With ωB97M-V/SMD//B3LYP-D4, we obtain for the intermediate in the aqueous cleavage of the Si-Cl bond of SiH(SiH3)2-Cl (a cluster model of silicon after a halogen's etch) by F⁻ (3 further explicit waters, etchant at 1 mol/L, associative path; at this point: adduct) a Si-Cl WBO (bond to leaving group) of 0.23, a net atomic charge of the silicon centre from intrinsic atomic orbitals of 0.64 e, an IAO charge q(Cl) of the leaving atom of -0.70 e and a WBI(Si–F, new bond) of 0.49.

With ωB97M-V/SMD//B3LYP-D4, we obtain for the second transition state in the aqueous cleavage of the Si-Cl bond of Si(SiH3)3-Cl (a cluster model of silicon after a halogen's etch) by HO2⁻ (keeping its O-O bond) (3 further explicit waters, etchant at 1 mol/L, associative path; at this point: Si-Cl breaks and H transfer) a Si-Cl WBO (bond to leaving group) of 0.17, a net atomic charge of the silicon centre from intrinsic atomic orbitals of 0.43 e and an IAO charge q(Cl) of the leaving atom of -0.75 e.